Relaxed structures from a DFT study of S on Te's site at the Cd core of the 30° Shockley partial in CdTe (F-43m)

They can include metastable forms and reference structures, such as a clean host or a free molecule. Learned potentials proposed many of the starting structures, and made any amorphous part.

The defect in the perfect supercell (Cd288STe287, charge +2), relaxed in r2SCAN:
576
Lattice="24.0947 -22.7167 0 24.0947 22.7167 0 0 0 18.5481" pbc="T T T"
Te 24.089 -19.881 -0.001
Cd 26.767 -18.933 -0.001
Te 18.742 -16.097 0
Te 26.773 -16.092 -0.001
Cd 21.417 -15.148 0
Cd 29.449 -15.144 -0.001
Te 13.388 -12.307 0.001
Te 21.42 -12.306 0
Te 29.455 -12.303 -0.001
Cd 16.064 -11.36 0.001
Cd 24.097 -11.358 0
Cd 32.133 -11.356 -0.002
Te 16.065 -8.518 0.001
Te 24.099 -8.517 0.001
Te 32.135 -8.515 -0.001
Cd 10.709 -7.574 0.001
Cd 18.742 -7.571 0.001
Cd 26.776 -7.571 0.001
Te 10.707 -4.732 0
Te 18.744 -4.73 0.001
Te 26.783 -4.731 0.002
Cd 5.346 -3.789 0.001
Cd 13.385 -3.786 0.001
Cd 21.422 -3.784 0.002
Cd 29.462 -3.788 0.004
Te 45.497 -0.952 -0.001
Te 5.351 -0.947 -0.001
Te 13.385 -0.944 0
Te 21.418 -0.943 0.001
Te 29.454 -0.947 0.002
Cd 8.028 0.001 0
Cd 16.062 0.003 0.001
Cd 24.097 0 0.003
Cd 48.176 -0.006 -0.002
Te 8.031 2.842 -0.001
Te 16.062 2.845 0
Te 24.095 2.841 0.002
Te 32.129 2.837 0.002
Te 40.158 2.831 0
Cd 10.707 3.792 -0.001
Cd 18.738 3.795 0.001
Cd 26.774 3.785 0.003
Cd 34.809 3.775 0.004
Cd 42.835 3.778 -0.001
Te 10.71 6.634 -0.001
Te 18.737 6.637 0
Te 26.773 6.626 0.002
Te 34.807 6.617 0.003
Cd 13.386 7.586 -0.002
Cd 21.416 7.575 0.001
Cd 29.451 7.569 0.003
Cd 37.482 7.568 0.002
Te 13.386 10.429 -0.001
Te 21.416 10.415 0.001
Te 29.45 10.411 0.002
Cd 24.094 11.358 0.002
Cd 32.129 11.353 0.002
Te 24.091 14.199 0.001
Te 32.127 14.195 0.001
Cd 26.769 15.143 0.001
Cd 18.73 15.151 0.004
Te 26.761 17.984 0
Cd 22.756 -18.932 2.319
Te 22.758 -16.091 2.319
Te 30.787 -16.091 2.318
Cd 17.402 -15.149 2.318
Cd 25.435 -15.143 2.318
Te 17.404 -12.307 2.319
Te 25.438 -12.302 2.318
Te 33.466 -12.303 2.319
Cd 12.049 -11.361 2.32
Cd 20.08 -11.359 2.319
Cd 28.116 -11.356 2.318
Cd 36.14 -11.351 2.321
Te 12.048 -8.52 2.32
Te 20.082 -8.518 2.319
Te 28.119 -8.515 2.318
Te 36.145 -8.514 2.315
Cd 14.725 -7.572 2.32
Cd 22.759 -7.57 2.32
Cd 30.797 -7.568 2.318
Cd 38.824 -7.564 2.317
Te 6.688 -4.734 2.319
Te 14.725 -4.731 2.32
Te 22.763 -4.729 2.32
Te 30.828 -4.728 2.308
Te 38.813 -4.727 2.256
Cd 9.366 -3.787 2.319
Cd 17.403 -3.784 2.32
Cd 25.442 -3.786 2.321
Cd 33.52 -3.793 2.29
Cd 41.49 -3.794 2.317
Te 33.478 -0.954 2.311
Te 41.493 -0.95 2.315
Te 1.33 -0.949 2.316
Te 9.368 -0.946 2.318
Te 17.402 -0.943 2.319
Te 25.438 -0.945 2.321
Cd 4.008 -0.004 2.317
Cd 12.045 0.002 2.318
Cd 20.079 0.004 2.321
Cd 28.116 -0.002 2.322
Cd 36.167 -0.047 2.291
Cd 44.166 -0.002 2.321
Te 4.012 2.837 2.317
Te 12.046 2.844 2.317
Te 20.077 2.846 2.32
Te 28.113 2.839 2.321
Te 36.153 2.803 2.309
Te 44.174 2.839 2.32
Cd 6.689 3.785 2.318
Cd 14.723 3.794 2.318
Cd 22.756 3.787 2.321
Cd 30.791 3.782 2.322
Cd 38.819 3.777 2.319
Te 14.723 6.635 2.316
Te 22.755 6.629 2.32
Te 30.79 6.623 2.321
Te 38.821 6.619 2.319
Cd 9.369 7.573 2.319
Cd 17.395 7.599 2.312
Cd 25.433 7.571 2.321
Cd 33.469 7.565 2.322
Te 17.386 10.442 2.299
Te 25.433 10.412 2.321
Te 33.467 10.406 2.321
Cd 20.071 11.362 2.316
Cd 28.111 11.356 2.321
Te 20.071 14.203 2.316
Te 28.108 14.198 2.32
Cd 22.749 15.148 2.316
Cd 30.787 15.141 2.32
Te 22.722 17.989 2.299
Cd 25.405 18.926 2.312
Te 24.094 -19.877 4.638
Cd 26.771 -18.932 4.637
Te 18.743 -16.09 4.638
Te 26.772 -16.091 4.637
Cd 21.42 -15.143 4.637
Cd 29.449 -15.145 4.637
Te 13.388 -12.309 4.638
Te 21.421 -12.302 4.637
Te 29.45 -12.305 4.637
Cd 16.065 -11.36 4.638
Cd 24.099 -11.356 4.637
Cd 32.127 -11.359 4.638
Te 16.066 -8.518 4.638
Te 24.101 -8.515 4.637
Te 32.13 -8.519 4.637
Cd 10.708 -7.574 4.639
Cd 18.743 -7.571 4.638
Cd 26.779 -7.57 4.637
Cd 34.808 -7.577 4.635
Te 10.705 -4.733 4.638
Te 18.745 -4.729 4.638
Te 26.794 -4.729 4.635
Te 34.816 -4.737 4.633
Te 42.826 -4.73 4.638
Cd 5.341 -3.79 4.635
Cd 13.383 -3.786 4.638
Cd 21.424 -3.783 4.641
Cd 29.477 -3.791 4.627
Cd 37.493 -3.794 4.606
Te 37.49 -0.955 4.634
Te 5.349 -0.949 4.636
Te 13.384 -0.945 4.637
Te 21.419 -0.941 4.64
Te 29.461 -0.949 4.636
Te 45.51 -0.946 4.637
Cd -0.003 -0.001 4.637
Cd 8.026 -0.003 4.637
Cd 16.061 0.004 4.638
Cd 24.098 0 4.64
Cd 32.141 -0.009 4.634
Cd 40.164 -0.002 4.635
Te 8.029 2.839 4.636
Te 16.061 2.845 4.636
Te 24.096 2.842 4.64
Te 32.135 2.832 4.636
Te 40.161 2.839 4.638
Cd 10.706 3.785 4.637
Cd 18.736 3.798 4.636
Cd 26.775 3.784 4.642
Cd 34.818 3.763 4.629
Cd 42.837 3.787 4.638
Te 10.707 6.626 4.637
Te 18.732 6.641 4.631
Te 26.772 6.626 4.64
Te 34.81 6.607 4.636
Cd 13.384 7.574 4.637
Cd 21.413 7.576 4.637
Cd 29.451 7.568 4.641
Cd 37.483 7.567 4.638
Te 13.384 10.414 4.637
Te 21.411 10.417 4.635
Te 29.449 10.41 4.64
Cd 16.059 11.364 4.635
Cd 24.089 11.361 4.636
Cd 32.128 11.352 4.641
Te 16.058 14.206 4.637
Te 24.087 14.202 4.635
Te 32.126 14.194 4.639
Cd 18.735 15.147 4.637
Cd 26.766 15.144 4.637
Te 26.755 17.985 4.63
Cd 21.41 18.93 4.636
Cd 22.756 -18.93 6.956
Te 22.757 -16.09 6.956
Te 30.787 -16.091 6.956
Cd 17.404 -15.144 6.957
Cd 25.434 -15.144 6.956
Te 17.405 -12.303 6.956
Te 25.435 -12.303 6.956
Te 33.465 -12.305 6.956
Cd 12.049 -11.363 6.957
Cd 20.082 -11.356 6.957
Cd 28.112 -11.358 6.956
Te 12.048 -8.521 6.956
Te 20.084 -8.515 6.956
Te 28.115 -8.517 6.956
Te 36.142 -8.519 6.956
Cd 14.725 -7.573 6.957
Cd 22.762 -7.569 6.957
Cd 30.793 -7.573 6.957
Cd 38.816 -7.564 6.957
Te 6.681 -4.733 6.956
Te 14.725 -4.731 6.956
Te 22.771 -4.727 6.956
Te 30.803 -4.733 6.957
Te 38.809 -4.725 6.958
Cd 9.36 -3.789 6.956
Cd 17.403 -3.784 6.956
Cd 25.454 -3.787 6.957
Cd 33.482 -3.791 6.958
Cd 41.487 -3.786 6.958
Te 33.475 -0.952 6.957
Te 1.335 -0.947 6.956
Te 9.365 -0.948 6.956
Te 17.401 -0.942 6.956
Te 25.442 -0.946 6.957
Te 41.498 -0.946 6.957
Cd 4.012 -0.002 6.956
Cd 12.043 -0.001 6.956
Cd 20.077 0.009 6.957
Cd 28.122 -0.006 6.958
Cd 36.154 -0.013 6.958
Cd 44.174 0 6.957
Te 4.014 2.839 6.956
Te 12.044 2.84 6.956
Te 28.118 2.836 6.957
Te 36.15 2.828 6.958
Te 44.175 2.84 6.957
Te 20.073 2.851 6.956
Cd 6.691 3.784 6.956
Cd 14.721 3.788 6.956
Cd 22.754 3.789 6.957
Cd 30.798 3.777 6.958
Cd 38.823 3.783 6.957
Te 14.722 6.629 6.956
Te 22.752 6.63 6.956
Te 30.793 6.619 6.957
Te 38.822 6.624 6.957
Cd 9.369 7.571 6.956
Cd 17.398 7.578 6.957
Cd 25.43 7.574 6.957
Cd 33.474 7.555 6.958
Te 17.396 10.42 6.956
Te 25.427 10.416 6.956
Te 33.469 10.399 6.957
Cd 12.047 11.358 6.957
Cd 20.074 11.361 6.957
Cd 28.106 11.358 6.957
Te 20.073 14.202 6.956
Te 28.105 14.199 6.956
Cd 22.751 15.145 6.957
Cd 30.784 15.142 6.957
Te 22.747 17.986 6.957
Cd 25.425 18.928 6.957
Te 24.094 -19.877 9.275
Cd 26.771 -18.932 9.275
Te 18.743 -16.09 9.275
Te 26.772 -16.091 9.275
Cd 21.42 -15.143 9.276
Cd 29.449 -15.145 9.275
Te 13.388 -12.309 9.275
Te 21.421 -12.302 9.275
Te 29.45 -12.305 9.275
Cd 16.065 -11.36 9.276
Cd 24.098 -11.356 9.276
Cd 32.127 -11.359 9.275
Te 16.066 -8.519 9.275
Te 24.101 -8.515 9.275
Te 32.129 -8.519 9.276
Cd 10.708 -7.574 9.274
Cd 18.743 -7.571 9.275
Cd 26.779 -7.57 9.276
Cd 34.807 -7.577 9.278
Te 10.705 -4.733 9.274
Te 18.745 -4.73 9.274
Te 26.794 -4.729 9.279
Te 34.816 -4.737 9.282
Te 42.826 -4.73 9.278
Cd 5.341 -3.79 9.278
Cd 13.383 -3.786 9.274
Cd 21.424 -3.783 9.273
Cd 29.478 -3.791 9.287
Cd 37.494 -3.795 9.313
Te 37.49 -0.955 9.283
Te 5.348 -0.949 9.276
Te 13.384 -0.945 9.275
Te 21.419 -0.941 9.273
Te 29.461 -0.949 9.278
Te 45.51 -0.946 9.276
Cd -0.003 -0.001 9.275
Cd 8.026 -0.003 9.275
Cd 16.061 0.003 9.275
Cd 24.098 0 9.274
Cd 32.141 -0.01 9.281
Cd 40.164 -0.001 9.278
Te 8.029 2.838 9.275
Te 16.061 2.845 9.276
Te 24.096 2.842 9.274
Te 32.135 2.832 9.279
Te 40.161 2.839 9.276
Cd 10.706 3.785 9.275
Cd 18.736 3.798 9.278
Cd 26.774 3.784 9.273
Cd 34.818 3.762 9.288
Cd 42.837 3.786 9.276
Te 10.707 6.626 9.274
Te 18.732 6.64 9.282
Te 26.772 6.626 9.273
Te 34.81 6.607 9.279
Cd 13.383 7.574 9.275
Cd 21.413 7.576 9.276
Cd 29.451 7.569 9.274
Cd 37.483 7.566 9.277
Te 13.384 10.414 9.275
Te 21.41 10.417 9.278
Te 29.449 10.41 9.273
Cd 16.059 11.365 9.278
Cd 24.089 11.361 9.277
Cd 32.128 11.352 9.273
Te 16.058 14.206 9.277
Te 24.087 14.202 9.278
Te 32.126 14.194 9.273
Cd 18.736 15.146 9.276
Cd 26.766 15.144 9.276
Te 26.755 17.985 9.282
Cd 21.409 18.93 9.278
Cd 22.755 -18.932 11.594
Te 22.758 -16.091 11.594
Te 30.787 -16.091 11.594
Cd 17.402 -15.149 11.596
Cd 25.435 -15.144 11.594
Te 17.404 -12.308 11.594
Te 25.438 -12.303 11.594
Te 33.465 -12.304 11.593
Cd 12.048 -11.361 11.593
Cd 20.08 -11.359 11.595
Cd 28.116 -11.356 11.595
Cd 36.14 -11.352 11.592
Te 12.048 -8.52 11.593
Te 20.082 -8.518 11.593
Te 28.119 -8.515 11.595
Te 36.145 -8.514 11.597
Cd 14.725 -7.572 11.593
Cd 22.759 -7.57 11.594
Cd 30.796 -7.568 11.596
Cd 38.824 -7.565 11.599
Te 6.688 -4.734 11.593
Te 14.725 -4.731 11.592
Te 22.763 -4.729 11.592
Te 30.829 -4.728 11.606
Cd 9.366 -3.787 11.593
Cd 17.403 -3.785 11.593
Cd 25.442 -3.786 11.592
Cd 33.52 -3.793 11.626
Cd 41.49 -3.793 11.599
Te 33.478 -0.954 11.604
Te 1.329 -0.949 11.596
Te 9.367 -0.946 11.593
Te 17.402 -0.943 11.593
Te 25.437 -0.945 11.593
Te 41.494 -0.95 11.598
Cd 4.008 -0.004 11.595
Cd 12.045 0.002 11.594
Cd 20.079 0.004 11.593
Cd 28.116 -0.001 11.593
Cd 36.168 -0.049 11.626
Cd 44.167 -0.002 11.593
Te 4.012 2.837 11.594
Te 12.046 2.844 11.594
Te 20.077 2.846 11.593
Te 28.113 2.839 11.593
Te 36.153 2.801 11.606
Te 44.174 2.839 11.594
Cd 6.689 3.784 11.594
Cd 14.723 3.793 11.595
Cd 22.756 3.787 11.593
Cd 30.791 3.782 11.594
Cd 38.819 3.777 11.596
Te 14.723 6.635 11.596
Te 22.755 6.628 11.593
Te 30.79 6.623 11.593
Te 38.821 6.618 11.595
Cd 9.369 7.573 11.593
Cd 17.395 7.598 11.601
Cd 25.433 7.571 11.593
Cd 33.469 7.565 11.593
Te 17.386 10.442 11.613
Te 25.432 10.412 11.592
Te 33.467 10.406 11.592
Cd 20.071 11.362 11.597
Cd 28.11 11.356 11.593
Te 20.071 14.203 11.597
Te 28.108 14.198 11.593
Cd 22.748 15.148 11.597
Cd 30.787 15.141 11.593
Te 22.722 17.988 11.614
Cd 25.405 18.926 11.602
Te 38.813 -4.727 11.662
Te 24.089 -19.882 13.913
Cd 26.766 -18.934 13.913
Te 18.742 -16.097 13.913
Te 26.772 -16.092 13.912
Cd 21.417 -15.148 13.913
Cd 29.449 -15.144 13.913
Te 13.388 -12.307 13.912
Te 21.42 -12.307 13.912
Te 29.455 -12.303 13.913
Cd 16.064 -11.36 13.912
Cd 24.096 -11.359 13.913
Cd 32.132 -11.356 13.915
Te 16.065 -8.519 13.912
Te 24.099 -8.517 13.912
Te 32.135 -8.515 13.914
Cd 10.709 -7.574 13.912
Cd 18.742 -7.571 13.912
Cd 26.776 -7.572 13.912
Cd 34.808 -7.567 13.92
Te 10.707 -4.732 13.911
Te 18.744 -4.73 13.911
Te 26.783 -4.731 13.911
Te 34.877 -4.73 13.948
Cd 5.346 -3.789 13.912
Cd 13.385 -3.786 13.912
Cd 21.422 -3.784 13.912
Cd 29.462 -3.788 13.91
Te 37.504 -1.016 13.948
Te 45.497 -0.953 13.914
Te 5.35 -0.947 13.912
Te 13.385 -0.944 13.911
Te 21.418 -0.943 13.911
Te 29.453 -0.947 13.913
Cd 8.028 0.001 13.912
Cd 16.062 0.003 13.912
Cd 24.097 0 13.912
Cd 32.132 -0.004 13.918
Cd 40.155 -0.006 13.92
Cd 48.176 -0.007 13.915
Te 8.031 2.842 13.912
Te 16.062 2.845 13.912
Te 24.095 2.841 13.912
Te 32.129 2.837 13.913
Te 40.158 2.831 13.915
Cd 10.707 3.792 13.913
Cd 18.738 3.795 13.912
Cd 26.773 3.785 13.912
Cd 34.809 3.775 13.911
Cd 42.834 3.778 13.915
Te 10.71 6.634 13.913
Te 18.737 6.637 13.912
Te 26.773 6.626 13.911
Te 34.807 6.616 13.912
Cd 13.386 7.586 13.914
Cd 21.416 7.575 13.913
Cd 29.451 7.569 13.912
Cd 37.482 7.568 13.913
Te 13.386 10.429 13.913
Te 21.416 10.415 13.912
Te 29.45 10.411 13.911
Cd 16.049 11.413 13.934
Cd 24.094 11.358 13.912
Cd 32.128 11.353 13.912
Te 24.091 14.198 13.912
Te 32.127 14.195 13.911
Cd 26.769 15.143 13.913
Cd 18.729 15.151 13.909
Te 26.761 17.984 13.913
Cd 21.36 18.925 13.935
Te 42.766 -4.728 13.955
Te 16.036 14.261 13.954
Cd 37.598 -3.869 14.107
Cd 22.737 -18.949 16.231
Te 22.751 -16.105 16.23
Te 30.798 -16.08 16.23
Cd 25.427 -15.152 16.23
Cd 17.403 -15.147 16.231
Te 17.404 -12.306 16.23
Te 25.434 -12.309 16.23
Te 33.492 -12.277 16.23
Cd 12.048 -11.361 16.231
Cd 20.081 -11.359 16.231
Cd 28.111 -11.36 16.23
Cd 36.169 -11.304 16.23
Te 12.048 -8.52 16.23
Te 20.082 -8.518 16.23
Te 28.115 -8.519 16.23
Te 36.193 -8.456 16.23
Cd 14.725 -7.572 16.231
Cd 22.759 -7.571 16.231
Cd 30.792 -7.572 16.231
Cd 38.821 -7.331 16.233
Te 6.688 -4.734 16.23
Te 14.725 -4.731 16.23
Te 22.762 -4.73 16.23
Te 30.799 -4.732 16.231
S 38.819 -4.732 16.233
Cd 41.269 -3.868 16.234
Cd 9.366 -3.787 16.23
Cd 17.403 -3.785 16.23
Cd 25.442 -3.786 16.231
Cd 33.476 -3.795 16.232
Te 33.473 -0.951 16.231
Te 41.456 -1.015 16.231
Te 1.333 -0.948 16.23
Te 9.368 -0.946 16.23
Te 17.402 -0.943 16.23
Te 25.436 -0.945 16.231
Cd 4.01 0 16.23
Cd 12.045 0.002 16.23
Cd 20.079 0.005 16.231
Cd 28.114 -0.002 16.232
Cd 36.154 -0.008 16.232
Cd 44.132 -0.044 16.231
Te 4.017 2.842 16.23
Te 12.047 2.844 16.23
Te 20.077 2.846 16.23
Te 28.112 2.84 16.231
Te 36.146 2.829 16.231
Te 44.158 2.805 16.231
Cd 6.694 3.794 16.23
Cd 14.723 3.793 16.23
Cd 22.756 3.787 16.231
Cd 30.791 3.783 16.232
Cd 38.82 3.781 16.231
Te 14.724 6.634 16.23
Te 22.756 6.628 16.231
Te 30.789 6.624 16.231
Te 38.821 6.622 16.231
Cd 9.379 7.596 16.23
Cd 17.398 7.587 16.23
Cd 25.434 7.571 16.231
Cd 33.469 7.564 16.232
Te 17.398 10.43 16.23
Te 25.433 10.412 16.23
Te 33.467 10.406 16.231
Cd 20.079 11.366 16.231
Cd 28.111 11.356 16.231
Te 20.071 14.204 16.23
Te 28.109 14.197 16.23
Cd 22.748 15.14 16.231
Cd 30.787 15.142 16.231
Te 22.739 17.981 16.23
Cd 25.418 18.928 16.23
Cd 37.599 -3.869 18.361
Cd 34.807 -7.566 18.541
Te 34.877 -4.729 18.516
Te 42.768 -4.729 18.51
Te 37.502 -1.015 18.517
Cd 32.132 -0.004 18.546
Cd 40.153 -0.006 18.541
Cd 16.048 11.412 18.526
Te 16.038 14.26 18.51
Cd 21.362 18.926 18.526
